[r²SCAN+rVV10] a 6-atom Sn cluster on bare Si(100), with buckled dimers (p(2×2)), lowest flat-lying form (remark: the flat form isn't level): shortest Sn-Sn distance in the cluster = 2.89 Å, shortest adsorbate–Si(surface) distance = 2.60 Å, overall charge state of the cluster from Bader charge analysis = 1.25 e, net Hirshfeld spin moment of the cluster = 0.0 μB, adhesion energy relative to the free cluster frozen in its supported geometry (positive = bound) = 12.09 eV